| compound | symmetry | case | functional | remark | result |
|---|---|---|---|---|---|
| CoGa5U | P4/mmm, tetragonal | neutral native Co interstitial (Co_i), 28-atom simulation cell | PBEsol | doubtful | net magnetic moment of the simulation cell (spin only) 1.289 μB |
| Sn3SeTe2 | P-3m1 | Cl substituting for Se, 1 in 4 | HSE06 | doubtful | net magnetic moment of the simulation cell (spin only) 0.000 μB; highest spin magnetic moment among all atomic sites 0.000 μB |
| BK2NaP2 | C2/m, monoclinic | Ba-for-K substitution (Ba_K) (6-fold site), 1 out of 12 | PBEsol | - | net magnetic moment of the simulation cell (spin only) 1 μB; highest spin magnetic moment among all atomic sites 0.074 μB |
| Ag2HPO4 | P3112 | Pt substituting for Ag (5-fold site), 1 in 6 | PBEsol | doubtful: the moment doesn't fit the electron count, so bands are partly filled on this k-mesh | net magnetic moment of the simulation cell (spin only) 0.800 μB; highest spin magnetic moment among all atomic sites 0.170 μB |
| Br5Na3Tl2 | C2/m, monoclinic | neutral Br vacancy (V_Br) (6-fold site), 30-atom simulation cell | r2SCAN | - | net magnetic moment of the simulation cell (spin only) 1 μB; highest spin magnetic moment among all atomic sites 0.132 μB |
| Ba2F6Mg | P-3m1, trigonal | neutral Li at an interstitial site (Li_i), 27-atom simulation cell | r²SCAN+D3(BJ)-ATM | doubtful | net magnetic moment of the simulation cell (spin only) 0.001 μB; highest spin magnetic moment among all atomic sites 0.000 μB |
| C2MnRuY | I-4m2, tetragonal | neutral Ru vacancy (V_Ru), 25-atom simulation cell | GAM | doubtful | net magnetic moment of the simulation cell (spin only) 5.247 μB |
| F2OV | P1, triclinic | Fe-for-vanadium substitution (Fe_V) (site 4 of 4), 1 out of 12 | r2SCAN | - | net magnetic moment of the simulation cell (spin only) 15 μB; highest spin magnetic moment among all atomic sites 4.087 μB |
| ZnWO4 | P2/c | Ge substituting for W, 1 in 4 | AM05 | - | net magnetic moment of the simulation cell (spin only) 2 μB; highest spin magnetic moment among all atomic sites 0.652 μB |
| rocksalt MnN | Fm-3m, cubic | Pb-for-Mn substitution (Pb_Mn), 1 out of 16 | HSEsol | not the ground state; doubtful | net magnetic moment of the simulation cell (spin only) 60.93 μB |
| CuLi2NiO4 | P2/m, monoclinic | neutral O vacancy (V_O) (3-fold site), 32-atom simulation cell | r²SCAN+rVV10 | doubtful | net magnetic moment of the simulation cell (spin only) 1.442 μB |
| GaGeNaO4 | I-4, tetragonal | neutral F at an interstitial site (F_i), 35-atom simulation cell | PBEsol | - | net magnetic moment of the simulation cell (spin only) 1 μB; highest spin magnetic moment among all atomic sites 0.508 μB |
| B6ClK3O10 | R3m, rhombohedral | neutral K vacancy (V_K), 60-atom simulation cell | HSE06 | doubtful | net magnetic moment of the simulation cell (spin only) 1 μB |
| Br6Li2RbSb | R-3, rhombohedral | Pb-for-Sb substitution (Pb_Sb), 1 out of 4 | PBEsol | doubtful: the moment doesn't fit the electron count, so bands are partly filled on this k-mesh | net magnetic moment of the simulation cell (spin only) 0.762 μB; highest spin magnetic moment among all atomic sites 0.115 μB |
| CaWO4 | C2/c | Ta substituting for W, 1 in 4 | LDA | - | net magnetic moment of the simulation cell (spin only) 1 μB; highest spin magnetic moment among all atomic sites 0.106 μB |
| orthorhombic perovskite O3ScY | - | Fe-for-Sc substitution (Fe_Sc), 12.5% Fe substitution | PBEsol | doubtful: two programs disagree under PBEsol | net magnetic moment of the simulation cell (spin only) 5 μB; highest spin magnetic moment among all atomic sites 3.889 μB |
| FeGeMn | P31m, trigonal | Pb-for-Ge substitution (Pb_Ge) (next to 6 Fe and 3 Mn), 1 out of 9 | BEEF-vdW | doubtful | net magnetic moment of the simulation cell (spin only) 44.31 μB |
| Ba2SH2 | P-3m1 | As substituting for S, 1 in 6 | PBEsol | - | net magnetic moment of the simulation cell (spin only) 1 μB |
| Co6FeGe | P-6m2, hexagonal | neutral antisite Fe on the Co sublattice (Fe_Co) (site 1 of 2), 24-atom simulation cell | r2SCAN | - | net magnetic moment of the simulation cell (spin only) 39.18 μB; highest spin magnetic moment among all atomic sites 2.945 μB |
| N2PbS2 | P212121, orthorhombic | neutral N vacancy (V_N) (1-fold site), 40-atom simulation cell | r2SCAN | - | net magnetic moment of the simulation cell (spin only) 1 μB; highest spin magnetic moment among all atomic sites 0.381 μB |
| Cd2Se3Zn | P3m1, trigonal | Ag-for-Cd substitution (Ag_Cd) (site 2 of 2), 1 out of 8 | r2SCAN | doubtful: the moment doesn't fit the electron count, so bands are partly filled on this k-mesh | net magnetic moment of the simulation cell (spin only) 0.557 μB; highest spin magnetic moment among all atomic sites 0.087 μB |
| Bi2KMg2Na | P4mm, tetragonal | neutral Mg vacancy (V_Mg), 24-atom simulation cell | PBEsol | doubtful | net magnetic moment of the simulation cell (spin only) 0.287 μB; highest spin magnetic moment among all atomic sites 0.038 μB |
| Cl4CsK2Rb | P2/m, monoclinic | neutral Cs vacancy (V_Cs), 32-atom simulation cell | PBEsol | - | net magnetic moment of the simulation cell (spin only) 0.990 μB; highest spin magnetic moment among all atomic sites 0.130 μB |
| monoclinic double perovskite CaMoO6Sr2 | - | vanadium-for-Mo substitution, 1 out of 4 | vdW-DF2 | - | net magnetic moment of the simulation cell (spin only) 1 μB; highest spin magnetic moment among all atomic sites 0.233 μB |